{"compound": "Pb₄Sn₂S₄TeSe", "space_group": "Amm2", "method": "PBEsol0", "remark": "doubtful: it includes the strain energy of another functional's geometry", "energy of mixing from Pb2SnS2Te and Pb2SnS2Se in the I4mm structure [meV/atom]": 1.938}